Computed values

- Heusler Pd2TiSn in Fm-3m: DFT-r2SCAN V/N 16.6 Å^3/atom
- monoclinic RbPb2Cl5 in P21/c: rVV10 V/N 28.4 Å^3/atom